According to PBE0-D3(BJ)//ωB97X-D3(BJ), the gas-phase dissociative ionization e⁻ + SiH2F(NsBu2) → SiH2(NsBu2) + F⁺ + 2 e⁻ (remark: not checked against measurements) has an E_th (thermochemical, 0 K) of 23.83 eV.

At the GGA-PBEsol level, a Cd-on-Si substitution in 3C-silicon carbide [F-43m, cubic] (+1 charge state with 3 unpaired e⁻) (remark: from a small supercell, whose images affect the defect strongly) shows a Cd–C distance to the 4 nearest C neighbors of 2.16 Å.